CH3CH2OH* → CH2CH2OH* + H* on Ru(0001) at a DMPD precoverage of 1.3 nm⁻² (1.59 nm² cell, dmpd: 2,4-dimethylpentadienyl) was studied in harmonic transition-state theory on optB88-vdW//rev-vdW-DF2 (remark: the same calculation in rev-vdW-DF2 missed its lab check on clean surfaces' barriers; any barrier to entering the layer is left out), where its log10 γ (reaction probability per gas-phase collision with the surface, no blocking by the layer, 300 °C) equals -3.6.
the reaction HCOOH* → HCOO* + H* on Ir(111) precovered with 2.9 PF3 per nm² (1.03 nm² cell) was studied in harmonic transition-state theory on rev-vdW-DF2 (remark: this method missed its lab check on clean surfaces' barriers; any barrier to entering the layer is left out), where its log10 γ (reaction probability per gas-phase collision with the surface, no blocking by the layer, 300 °C) equals -0.3.
the reaction Al(CH3)3* → Al(CH3)2* + CH3* on Mo(321) precovered with 3.6 N(CH3)2 per nm² (1.11 nm² cell) was studied in harmonic transition-state theory on optB88-vdW//rev-vdW-DF2 (remark: the same calculation in rev-vdW-DF2 missed its lab check on clean surfaces' barriers; the layer rearranges into a higher form than its reference, and a lower one may exist; may be too fast, as any rise to the separated fragments isn't counted), where its log10 γ (reaction probability per gas-phase collision with the surface, no blocking by the layer, 300 °C) equals -3.7.
Within harmonic transition-state theory on r2SCAN+rVV10//rev-vdW-DF2, (CH3)3CNH2* dissociation to CH3C(CH2)(CH3)NH2* and H* on Rh(111) with 1.9 preadsorbed methylcyclopentadienyl groups per nm² (periodic surface cell of 1.57 square nanometres) (remark: the same calculation in rev-vdW-DF2 missed its lab check on clean surfaces' barriers; any barrier to entering the layer is left out; the slab's lower magnetic state isn't used; may be too fast, as any rise to the separated fragments isn't counted) is found to have a log10 γ (reaction probability per gas-phase collision with the surface, no blocking by the layer, 300 °C) of 0.0.